Simulation summary

HSE06 run on α-cristobalite silicon dioxide(100) (P4_12_12), outermost layer O, subsurface Si, from the bulk band edges finished: E_vac − E_VBM = 10.3 eV; vs experimental value: SiO2 (amorphous): ionisation energy 9.4 eV
r2SCAN run on Cu3V0.5As1.5O8 (P-1), random substitutional alloy finished: formation energy from the elements = -1.2 eV per atom